First-principles data

Q: What does DD-PBE0 on HSE06 geometries give for a W-for-In substitution complexed with a missing Ga atom in IGZO (No. 10) (Ga and Zn ordered in rows, charge +2, spin 1, on the In site with 6 O at a mean 2.19 Å, about C1 symmetry, nucleus: W with 7 O at 1.79 to 2.44 Å, part of the defect, 4.5 Å from the atom with the most spin) (remark: transition-metal guests' couplings missed their lab check; the PAW potential made test molecules' isotropic parts too large; the isotropic part lacks core polarization)?
A: The isotropic component of the ¹⁸³W hyperfine interaction is 0.07 MHz.